Simulation summary

Crystal, Symmetry, System, Functional, Remark, Result
4H-SiC, P6₃mc, "Ti–Cl complex (Ti_Si–Cl_C), 4H polytype, charge -1, spin 1, on the quasi-cubic site of C and the quasi-cubic site of Si, about Cs symmetry, nucleus: Ti with 4 C at 2.05 to 2.47 Å and 1 Cl at 2.37 Å, part of the defect and with the most spin", hybrid DFT (HSE06), "transition-metal guests' couplings missed their lab check; much of the isotropic part may be the PAW potential's error; the orbital term is left out, and may be large", isotropic ⁴⁷Ti hyperfine coupling a 26.9 MHz
anatase (TiO₂), -, "substitutional Bi on the Ti site, charge 0, spin 1/2, about D2d symmetry, nucleus: Ti with 6 O at 1.88 to 1.99 Å, 6.19 Å from the atom with the most spin, mean of 4 alike", hybrid DFT (HSE06), this charge is never the stable one, isotropic ⁴⁷Ti hyperfine coupling a -1.82 MHz; axial ⁴⁷Ti hyperfine coupling b (A∥ = a + 2b) -0.18 MHz; quadrupole coupling eQVzz/h of ⁴⁷Ti -10.5 MHz; field-gradient asymmetry η 0.41; net spin on the atom (in its Voronoi cell) 0.002 electrons; net p spin on the atom (in its PAW sphere) 0.001 electrons
tetragonal SrTiO₃, I4/mcm, "substitutional Co on the Ti site, charge 0, spin 1/2, about C1 symmetry, nucleus: Ti with 6 O at 1.89 to 2.04 Å, 3.89 Å from the atom with the most spin", hybrid DFT (HSE06), hardly checked against measurements for such a metal; some of the distortion may be the host's own, isotropic ⁴⁷Ti hyperfine coupling a 1.54 MHz; axial ⁴⁷Ti hyperfine coupling b (A∥ = a + 2b) 0.37 MHz